- Fe2NiSi in F-43m, (110) surface, ending in Fe2NiSi over Fe2NiSi: r2SCAN surface energy γ 2.05 J/m2
- yttrium fluoride (YF3) in Pnma, copper hopping between interstitial positions, orthorhombic, 2+ charge state, unpaired electrons: 1: r2SCAN E_m along [0 1 0] 1.70 eV, upper-bound migration barrier for 3D percolation 2.38 eV
- CsAgF3(101) surface in I4/mcm, a half layer of F termination above a half layer of Ag, a half layer of F and CsF: r2SCAN isotropic part of the surface stress tensor (positive for tension) 0.0 N/m
- Mg15Cr in P-6m2: r2SCAN nearest-neighbour bond length d(Mg–Cr) 3.09 Å, d_NN(Mg–Mg) 3.11 Å
- magnesium orthostannate (Mg2SnO4) in P4122, (100) surface, Mg (out of Mg2O2) termination above 2 O, from the bulk band edges: r2SCAN VBM depth below vacuum 6.20 eV
- Gd4B3C4 in P2/m: r2SCAN calculated band gap E_g 0.00 eV
- LaNiSn in Pnma, dilute Mn solute: r2SCAN (remark: it replaces Ni) solution enthalpy at the solid solubility limit 0.96 eV, volume change 8.9 Å³ per solute atom, impurity moment μ_imp 3.9 μ_B
- 24R-silicon carbide in R3m, Al_C center, Wyckoff position 3a (0, 0, 0.24): r²SCAN with HSE06 band edges (remark: further charges may be stable) trap level E_t − E_v (+3/+2) 0.82 eV, trap depth E_c − E_t (+3/+2) 1.79 eV, trap level E_t − E_v (+2/+1) 0.92 eV, trap depth E_c − E_t (+2/+1) 1.69 eV, trap level E_t − E_v (+1/0) 1.39 eV, trap depth E_c − E_t (+1/0) 1.22 eV
- alpha-Al2O3 in R-3c, Si on Al's site next to Zr on Al's site: PBE0 binding energy (Si_Al^{+1} + Zr_Al^{+1} → (Si_Al-Zr_Al)^{+2}, > 0 is attractive) -0.35 eV, binding energy (Si_Al^{+1} + Zr_Al^{-1} → (Si_Al-Zr_Al)^{0}, > 0 is attractive) 2.37 eV, binding energy (Si_Al^{-1} + Zr_Al^{-1} → (Si_Al-Zr_Al)^{-2}, > 0 is attractive) 1.70 eV
- SrTaF7(010) surface in P21/m, F termination above F and SrTaF3: r2SCAN E − E_VBM of occupied surface states 0.29 eV, isotropic part of the surface stress tensor (positive for tension) 0.9 N/m
- GexMg1−xSe (x = 0.75) in Immm, disordered solid solution: r²SCAN+rVV10 (remark: The cell didn't keep the structure that is given, since the atoms of one kind of site moved 0.13 Å together, so its values are those of a distorted form; The semilocal gap was 0.16 eV narrower at other k-points than at the end members' valleys, so the gap is too wide by about that) ΔE_f -0.48 eV atom⁻¹
- Na2LuMoO4(PO4) in Ibca, O_i center, at the defect's most favorable μ limit: r²SCAN with HSE06 band edges defect formation energy at mid-gap 2.16 eV
- CuAu-ordered Ga2SbAs in P-4m2, C_As center, at the defect's most favorable μ limit: r²SCAN+rVV10 with HSE06 band edges charge-state 0 formation energy (E_F at the VB maximum) 2.18 eV, charge-state -1 formation energy (E_F at the VB maximum) 2.19 eV
- α-germanium telluride in R3m, Ti_Ge center: r²SCAN+rVV10 with HSE06 band edges zero-phonon transition energy for electron capture by the q = +1 defect 0.41 eV, lattice relaxation energy for electron capture by the +1 charge state 0.09 eV, luminescence band maximum for radiative capture of an electron by the defect with charge +1 0.32 eV, photoluminescence linewidth at 300 K for recombination of a conduction-band electron with the defect in charge state +1 0.16 eV
- MgZnSe2 in R3m, Zn on Se's site, site 3a at 0 0 0.13: r²SCAN+rVV10 with HSE06 band edges zero-phonon transition energy for electron capture by the q = +2 defect 1.43 eV, lattice relaxation energy for electron capture by the +2 charge state 0.83 eV, average phonon energy ⟨ħω⟩ for electron trapping at a defect of charge +2 14 meV, Huang–Rhys factor (lower bound) for electron capture in the +2 charge state 59.5, configuration-coordinate crossing-point barrier for electron capture by the +2 charge state 0.11 eV, luminescence band maximum for radiative capture of an electron by the defect with charge +2 0.60 eV
- YSnF7 in P21/c, Y on Sn's site: r²SCAN with HSE06 band edges (remark: further charges may be stable) trap level E_t − E_v (0/-1) 3.00 eV, trap depth E_c − E_t (0/-1) 4.67 eV